rubidium nickel sulfide (Rb2Ni3S4) (Fmmm, #69), uniaxial strain ∥ [010]: -0.75% | vdW-DF-cx (remark: doubtful) | harmonic mean of the directional hole effective masses 2.102 mₑ